Calculated properties

| crystal | symmetry | case | method | remark | electron affinity (EA) [eV] |
|---|---|---|---|---|---|
| trigonal SbTeCl | P3m1 | sheet, 2L | HSE06+D3(BJ) | doubtful | 6.24 |
| tetragonal BeTl2SiTe4 | I-42m | (100) surface plane, film thickness 4.2 Å | DFT-PBEsol | - | 4.57 |
| trigonal Ba2NH (barium nitride hydride) | P-3m1 | (11-20) surface plane, film thickness 3.9 Å | DFT-PBEsol | - | 1.00 |
| tetragonal SrLa2S2F4 | I4/mmm | (100) surface plane, film thickness 6.0 Å | HISS | - | 2.59 |